{"compound": "ferroelectric Pca2_1 Hf₀.₅Zr₀.₅O₂(001) film sandwiched between Mo(110) electrodes under short-circuit conditions", "system": "N = 8 cation planes, ordered solid solution, bcc Mo coherently strained to the film, abrupt single-domain slab, P measured from cubic Fm-3m fluorite, one monolayer of Ti in place of the top electrode's first plane, polarized toward the top interface", "method": "TASK on r2SCAN+rVV10 geometries", "remark": "the same calculation in HSE06 missed its lab check; a band edge is near the Fermi level in r2SCAN+rVV10, so carriers may spill into the film; electrons in the film probably pin an interface's barrier", "φBn at the interface where P points from the electrode into the film [eV]": 1.74, "electron injection barrier at the electrode to which the polarization points [eV]": 0.40, "EF − EV at the interface that the polarisation points away from [eV]": 3.57, "p-type Schottky barrier with polarisation pointing towards the interface [eV]": 4.91}
{"compound": "third saddle point along the reaction path for Hf–O bond rupture by HF in water-solvated Hf(OH)₃-OHf(OH)₃ (cluster model for HfO₂)", "system": "1 further explicit water, etchant at 1 mol/L, a path on which the metal first binds the new group; at this point: Hf-O breaks", "method": "ωB97M-V/SMD//B3LYP-D4", "Wiberg bond index (WBI) for the Hf-O bond to the departing group": 0.06, "IAO partial charge of the central Hf [e]": 1.93, "IAO charge on the leaving O [e]": -0.86}
{"compound": "[NiF(H₂O)₅]²⁺ + e⁻ ⇌ [NiF(H₂O)₅]⁺ couple (aq)", "method": "r2SCAN-D4/SMD//B3LYP-D4 with no outer waters and a literature proton hydration energy", "remark": "the same calculation in ωB97M-V/SMD missed its lab check; the method's mean absolute error on like measurements is 0.26 V", "standard reduction potential E° versus the standard hydrogen electrode [V]": 2.27}
{"compound": "greenockite (cadmium monosulfide)", "system": "rhodium substitutional on cadmium", "method": "DD-RSH-CAM", "remark": "less sure for a partly filled d or f shell", "(+1/0) charge transition level above the VBM [eV]": 0.39, "(+1/0) charge transition level below the CBM [eV]": 2.42}